[PBEsol ΔSCF on r2SCAN+rVV10 geometries] CH3-functionalized a-SiO2 with 4.1 Si-CH3 sites per nm², C atom (in a molecule with no bond to the surface; bonded to 3 H and N; one of 8 alike) of intact adsorbed Zr(NMe2)4, coverage 0.69 per nm² (remark: not checked against measurements; one small patch, and a learned potential made the glass): C 1s chemical shift relative to C bonded to 3 H and N in gaseous tetrakis(dimethylamido)zirconium, averaged over 8 such atoms = -0.75 eV
[HSE06 ΔSCF on r2SCAN+rVV10 geometries] HfO2(-111) (monoclinic, clean surface), C atom (bonded to H, O and 2 C) of intact adsorbed AlMe2(OiPr), coverage 0.76 per nm² (remark: not checked against measurements): C 1s XPS chemical shift vs. C bonded to H, O and 2 C in gaseous dimethylaluminium isopropoxide = -0.04 eV
[PBEsol ΔSCF on r2SCAN+rVV10 geometries] bare β-Si3N4(0001), C atom (in C9H24HfN3; bonded to 3 H, N and Hf) of the adsorbed product of the step Hf(NEtMe)4 → Hf(NEtMe)3* + NEtMe*, coverage 0.67 per nm² (remark: not checked against measurements; the surface is metastable, as it has a lower form; the product may have lower forms): core-level shift of C 1s, referenced to C bonded to 3 H and N in isolated Hf(NEtMe)4, mean of 4 such atoms = 1.80 eV
[PBEsol ΔSCF on r2SCAN+rVV10 geometries] amorphous Al2O3 surface at a coverage of 7.2 OH per nm², C atom (bonded to H, O and 2 C; one of 4 alike) of intact adsorbed Ti(OiPr)4, coverage 0.45 per nm² (remark: not checked against measurements; one small patch, and a learned potential made the glass; the surface is metastable, as it has a lower form; a bond of the surface opens): core-level C 1s binding-energy shift (relative to C bonded to H, O and 2 C in gaseous Ti(OiPr)4) = -0.16 eV